Computed values

r²SCAN on HSE06 geometries run on diamond cubic Si (Fd-3m), Au on Si's site next to interstitial vanadium (V, which isn't a vacancy), charge +1, spin 1/2, about C2v symmetry, nucleus: Si with 3 Si at 2.33 to 2.36 Å and 1 Au at 2.40 Å, 4.65 Å from the atom with the most spin, mean of 2 alike (remark: the ground state is unsure; may be spin-contaminated; rough, as it's sensitive to the k-mesh; the isotropic part lacks core polarization) finished: ²⁹Si isotropic hyperfine coupling constant = 80.9 MHz, b(²⁹Si) (A∥ = a + 2b) = 20.3 MHz
r²SCAN on HSE06 geometries run on 4H-SiC, B_C-Si_C complex, 4H polytype, charge 0, spin 1/2, on the quasi-cubic site of C and the quasi-cubic site of C, about C1 symmetry, nucleus: Si with 2 C at 1.85 Å, 1 B at 1.92 Å and 1 Si at 2.19 Å, 1.92 Å from the atom with the most spin (remark: the isotropic part lacks core polarization) finished: ²⁹Si isotropic hyperfine coupling constant = -18.6 MHz, b(²⁹Si) (A∥ = a + 2b) = -21.1 MHz
PBEsol on HSE06 geometries run on zinc-blende Si₀.₅Ge₀.₅, Hg_Si, an ordered alloy, charge -1, spin 1/2, about Cs symmetry, nucleus: Si with 4 Ge at 2.38 to 2.41 Å, 6.2 Å from the atom with the most spin (remark: sensitive to the k-mesh; the isotropic part lacks core polarization) finished: ²⁹Si isotropic hyperfine coupling constant = -8.10 MHz, b(²⁹Si) (A∥ = a + 2b) = -2.81 MHz
HSE06 run on β-Si₃N₄, C_Si-Hf_Si complex, charge -1, spin 1/2, about Cs symmetry, nucleus: Si with 4 N at 1.73 to 1.78 Å, 2.89 Å from the atom with the most spin, mean of 2 alike (remark: the isotropic part lacks core polarization) finished: ²⁹Si isotropic hyperfine coupling constant = -42.9 MHz, b(²⁹Si) (A∥ = a + 2b) = -3.20 MHz
PBEsol on HSE06 geometries run on sinoite (Si₂N₂O), Mn_Si, charge -2, spin 5/2, about C1 symmetry, nucleus: Si with 1 O at 1.56 Å and 3 N at 1.75 Å, 3.13 Å from the atom with the most spin (remark: the isotropic part lacks core polarization) finished: ²⁹Si isotropic hyperfine coupling constant = -6.54 MHz, b(²⁹Si) (A∥ = a + 2b) = -0.49 MHz
r²SCAN on HSE06 geometries run on hafnon (HfSiO₄), B_Si-Y_Hf complex, charge -1, spin 1/2, about Cs symmetry, nucleus: Si with 4 O at 1.62 to 1.63 Å, 4.84 Å from the atom with the most spin (remark: the isotropic part lacks core polarization) finished: ²⁹Si isotropic hyperfine coupling constant = 1.35 MHz, b(²⁹Si) (A∥ = a + 2b) = -0.33 MHz
PBEsol on HSE06 geometries run on α-quartz SiO₂ (P3₂21), Tc_Si, charge +1, spin 1, about C2 symmetry, nucleus: Si with 4 O at 1.59 to 1.66 Å, 3.23 Å from the atom with the most spin, mean of 2 alike (remark: the isotropic part lacks core polarization) finished: ²⁹Si isotropic hyperfine coupling constant = -8.52 MHz, b(²⁹Si) (A∥ = a + 2b) = -1.03 MHz
r²SCAN on HSE06 geometries run on zircon (ZrSiO₄), Vac_Zr, charge -1, spin 1/2, about C1 symmetry, nucleus: Si with 4 O at 1.61 to 1.70 Å, 1.7 Å from the atom with the most spin (remark: this charge is never the stable one; the state is in doubt; the isotropic part lacks core polarization) finished: ²⁹Si isotropic hyperfine coupling constant = 33.5 MHz, b(²⁹Si) (A∥ = a + 2b) = -0.87 MHz
DD-PBE0 on HSE06 geometries run on alpha-Al2O3 (R-3c), Si on Al's site next to Zr on Al's site, charge -1, spin 1/2, about C1 symmetry, nucleus: Si with 3 O at 1.74 to 1.76 Å, part of the defect, 2.5 Å from the atom with the most spin (remark: this charge is never the stable one; the isotropic part lacks core polarization) finished: ²⁹Si isotropic hyperfine coupling constant = 90.3 MHz, b(²⁹Si) (A∥ = a + 2b) = -1.45 MHz
PBEsol on HSE06 geometries run on monoclinic HfO₂ (P2₁/c), Si_Hf-Cuᵢ complex, charge 0, spin 1/2, about C1 symmetry, nucleus: Si with 3 O at 1.64 to 1.67 Å, 1 Cu at 2.16 Å and 1 Hf at 2.85 Å, part of the defect, 2.16 Å from the atom with the most spin (remark: the isotropic part lacks core polarization) finished: ²⁹Si isotropic hyperfine coupling constant = -725 MHz, b(²⁹Si) (A∥ = a + 2b) = -30.6 MHz